ordered Ta0.5Nb0.5 (Cmmm) was studied in DFT-r2SCAN, where its bulk modulus B0 equals 189 GPa. C5N4 (R3c) was studied in DFT-HSE06, where its computed minimum direct energy gap equals 7.71 eV. D03 Fe3Ga (Fm-3m) was studied in r²SCAN+DMFT at 600 K with a fixed double counting, where its relative resistivity variation (assumed scattering rate 1/τ → 0.1/τ) equals 5 %, its DMFT power factor in the paramagnetic state at 600 K equals 0.4 μW/(cm K²) and its paramagnetic-state electron thermal conductivity at 600 K from dynamical mean-field theory equals 8.3 W m⁻¹ K⁻¹. Within DFT-r2SCAN, Y3Co2Ge7 (Cmmm) is found to have a V/N of 18.1 Å³ per atom. Gd2TiO5 (Pnma) was studied in r²SCAN with independent particles and HSE06's gap, where absorption reaches 1 per μm (remark: by direct transitions alone, 0.13 eV above the indirect gap), where its threshold energy hν for an absorption coefficient of 1 per micron equals 5.28 eV. LaAu3Ga4 (P4/mmm) was studied in r²SCAN with spin-orbit coupling, where its E_inv (r2SCAN, negative for inverted bands) equals -0.01 eV. Ca2InN (Cmcm) was studied in linear response in r²SCAN, where its EPC constant λ equals 0.87. Within DFT-r2SCAN, TlMn2S4 (P2/m) is found to have an attenuation length at a wavelength of 30.4 nm from time-dependent DFT of 42.5 nm, an attenuation length at a wavelength of 58.4 nm from time-dependent DFT of 13.6 nm, a TDDFT reflectance at 30.4 nm of 0.23 % and a TDDFT reflectance at 58.4 nm of 9.4 %. A (041) slab of HfZr2N (Cmc21) was studied in DFT-r2SCAN, where its surface formation energy equals 2.06 J/m2. Within PBEsol+DMFT at 600 K with no U on the anions, paramagnetic, at long wavelengths, Co2P2O7 (P21/c) is found to have a zero-frequency electronic refractive index n(0) within DMFT of 1.765. Within DFT-HSE06, Cr4SnS8 (F-43m) is found to have a computed E_gap of 0.91 eV. Within linear response in r²SCAN, Mg2RhAg (P4/mmm) is found to have an electron-phonon coupling strength from r²SCAN with any correction for spin-orbit interaction of 0.17. Cu2CdSiTe2S2 (Fmm2) was studied in DFT-r2SCAN, where its ρ equals 5.23 g/cm³, its ΔE vs. competing phases equals 77 meV/atom and its atomization energy per atom equals 3.38 eV per atom. Cu2MnAlSe4 (I-4) was studied in DFT-r2SCAN, where its difference in reflectivity between polarization directions at a wavelength of 633 nm equals 1 points, its ⟨ε2^inter⟩ (λ = 800–2500 nm) equals 6.2, its mean absorption cross section per unit volume of a small sphere in water at wavelengths from 700 to 1350 nm equals 14.2 μm² per μm³ and its mean absorption cross section per unit volume of a small sphere in water at wavelengths from 400 to 700 nm equals 4.6 μm² per μm³. A (111) slab of Ag2HgSiO4 (Fmm2) was studied in DFT-r2SCAN, where its surface formation energy equals 0.58 J/m2. Mg3MnRh4 (Pmmm) was studied in DFT-r2SCAN, where its enthalpy of formation equals -0.47 eV per atom. Sc3CuGe3 (C2/m) was studied in DFT-r2SCAN, where its magnetic moment per atom equals 0.00 μB per atom. Within r²SCAN+rVV10, S (sulfur) (R-3) is found to have a magnetic moment per atom of 0.00 μB per atom. Within DFT-HSE06, SbO(AsO4) (P212121) is found to have an optical permittivity ε_opt of 2.96, a lowest optical phonon frequency at Γ of 33 cm-1 and an ω_max(Γ) with LO–TO splitting of 990 cm-1. MgP4O6Cl10 (P-1) was studied in r²SCAN+rVV10, where its bulk modulus B0 equals 10 GPa. In5SnSb3Te (P1) was studied in r²SCAN+rVV10, where its phonon mean free path at 50% cumulative lattice thermal conductivity at room temperature (BTE, r2SCAN) equals 158.4 nm and its 4-phonon to total scattering rate ratio for heat-carrying modes (phonon BTE, r2SCAN, 300 K) equals 18.7 %. Within Boltzmann equation in r²SCAN+D4, AlTe (R3m) is found to have a proportion of κL due to wave-like phonon tunnelling at room temperature (Boltzmann equation, r2SCAN) of 0.08 %, an isotropically averaged lattice contribution to the thermal conductivity at room temperature (vdW-corrected r2SCAN) of 17.2 W m⁻¹ K⁻¹, a mean phonon Γ/ω at room temperature (r2SCAN BTE) of 0.47 %, a lattice thermal conductivity along the least conductive direction at room temperature (BTE, r2SCAN) of 1.32 W m⁻¹ K⁻¹ and a κph anisotropy ratio (max/min, 300 K, r2SCAN-BTE) of 19.07. Within DFT-r2SCAN, In2Si2O7 (indium disilicate) (C2/m) is found to have a static εr of 8.7. Within DFT-r2SCAN, a (11-23) slab of SrZnGe (P-6m2) is found to have a surface formation energy of 0.92 J/m2.